{"formula": "ordered Hf0.5Zr0.5O2", "sg": "P21", "case": "Fe interstitial, ordered alloy, under the most favorable growth conditions for the defect, Δμ_Fe = 0 eV relative to the elemental phase", "xc": "r2SCAN with HSE06 band edges", "remark": "a lower state may be missing; the defect may not keep this charge in a larger cell; an unsure finite-size correction; not checked against measurements", "defect formation energy at the valence band maximum (q = +6) [eV]": -6.02}